DFT results

YLi2NaP2 (space group P-3m1) / DD-RSH-CAM / theoretical smallest direct gap 2.129 eV
GaPdMg (space group P-6m2) / RPA@r2SCAN (remark: doubtful: it includes the strain energy of another functional's geometry) / ΔH_f -0.6 eV per atom
ordered Ti2Ge0.5Si0.5C (space group P-6m2) / rSCAN (remark: doubtful: it includes the strain energy of another functional's geometry) / ΔH_f -0.9 eV per atom
Zn3CuTe4 (space group P-43m), (110)-plane biaxial strain: -1% / r2SCAN+SOC / density of states within about 0.2 eV of the Fermi energy 0.472 states/eV per atom
BaSrRhGe (space group R3m) / r²SCAN / calculated density 4.718 g/cc / mean NN distance 2.886 angstrom / cell length a 4.346 angstrom / length of lattice vector c 25.85 angstrom / average nearest-neighbor distance at the 3-coordinate Rh site 2.510 angstrom
tetragonal KN3 (space group I4/mcm), -3% uniaxial strain along [100], other dimensions held / PBEsol / lowest optical-branch frequency at the BZ center (negative for an imaginary mode) 100.5 cm^-1 / average ε_∞ 2.649 / zero-frequency electronic refractive index (directional average) 1.627 [observed: unstrained KN3 (I4/mcm): electronic permittivity 2.3]
ordered In0.5Al0.5BN2 (space group Pmm2) / r²SCAN / electron effective mass m* 0.35 m0
ilmenite-type MnNiO3 (space group R-3) / r²SCAN / cell length a 4.881 angstrom / length of lattice vector c 13.52 angstrom / calculated density 5.775 g/cc / mean NN distance 1.894 angstrom [observed: a = 4.905 Å (ilmenite, 298 K)]
PdTe5 (space group Cmmm), at 1.5 GPa / r2SCAN-L (remark: doubtful) / density of states within about 0.2 eV of the Fermi energy 0.361 states/eV per atom
InTi2Si (space group P4/mmm) / HSE06 / theoretical energy gap 0.0 eV
Ti2NbMoSi4 (space group Pmm2) / PET-OMat-S (machine-learned potential) (remark: without LO-TO splitting) / highest Γ-point phonon frequency 419 cm^-1
ordered AlP0.75Sb0.25 (space group Amm2) / PET-OMAD-S (machine-learned potential) / volume per atom 22 Å³/atom
Ni5Fe3 (space group P2/m) / r²SCAN / magnetic moment 1.5 Bohr magnetons per atom
ZnGePAs (space group R3m) / N12 / density of states within about 0.2 eV of the Fermi energy 0.054 states/eV per atom
ZnPb3SeTe3 (space group Pm) / MACE-MPA-0 (machine-learned potential) / volume per atom 36 Å³/atom
TiCs2Br5I (space group I4mm), (110)-plane biaxial strain: +1% / HSE06 / theoretical energy gap 2.3 eV
Cu5AgAl2 (space group P4/mmm) / EAM (force field) / lowest optical-branch frequency at the BZ center (negative for an imaginary mode) 105.0 cm^-1
palladium silicide (space group I4/mmm) / r²SCAN / density of states within about 0.2 eV of the Fermi energy 0.309 states/eV per atom / avg. Fermi velocity v_F 8.749 10⁵ m/s / VRH shear modulus G 53.27 GPa / Young's modulus (Voigt–Reuss–Hill average) 145.2 GPa / Poisson's ratio from the Hill-averaged bulk and shear moduli 0.362 / polycrystalline P-wave velocity 5.099 km s⁻¹
MgHgZn2Te4 (space group R3m) / PBEsol / lowest optical-branch frequency at the BZ center (negative for an imaginary mode) 22.12 cm^-1 / κ_L perpendicular to c at 300 K 2.516 W/m-K
MgHg2S3 (space group Immm) / r2SCAN+SOC (remark: doubtful: it includes the strain energy of another functional's geometry) / ΔH_f -0.6 eV per atom
ordered In0.25Al0.75Sb (space group Pmm2), -0.8% strain applied along the [100] axis / PBEsol / theoretical energy gap 0.8 eV
Cr2Sr2OTe2F2 (space group I4/mmm), at a pressure of 12 GPa / PBEsol+U / magnetic moment 0.9 Bohr magnetons per atom
Sr2AlNbO6 (space group Fm-3m) / LAK / volume per atom 12 Å³/atom
Ir2Na (space group Fd-3m), lattice parameters set to NaPt2 values / PBEsol / density of states within about 0.2 eV of the Fermi energy 1.881 states/eV per atom / direction-averaged ω_p 3.750 eV / direction-averaged resistivity scaling figure of merit (ρ_0λ) 11.55 10⁻¹⁶ Ω m²
Li4NCl (space group R-3m), (0001)-plane biaxial strain: -0.5% / rev-vdW-DF2 / energy difference ΔE with respect to the unstrained lattice 0.214 meV per atom / average in-plane stress (σ_xx + σ_yy)/2 (tensile > 0) -0.537 GPa
ordered Cd0.5Zn0.5Sn0.5Ge0.5O2 (space group Pm) / DD-r2SCANH / theoretical energy gap 1.8 eV
CsLaLuF7 (space group Amm2) / r²SCAN / volume per atom 19 Å³/atom
Ga2FeSi (space group P63/mmc) / LDA / density of states within about 0.2 eV of the Fermi energy 0.396 states/eV per atom
Pd2NbTi3 (space group P4/mmm) / r²SCAN / density of states within about 0.2 eV of the Fermi energy 1.171 states/eV per atom / VRH shear modulus G 33.59 GPa / Young's modulus (Voigt–Reuss–Hill average) 93.94 GPa / second-order elastic constant C11 184.5 GPa / second-order elastic constant C12 170.9 GPa / second-order elastic constant C13 112.6 GPa
In3AsS3 (space group Cm) / PBEsol (remark: without LO-TO splitting) / highest Γ-point phonon frequency 336 cm^-1
RuW3 (space group Pm-3n) / LAK / density of states within about 0.2 eV of the Fermi energy 0.972 states/eV per atom
Hf4RhIn (space group P4/mmm) / PBEsol / ΔH_f -0.4 eV per atom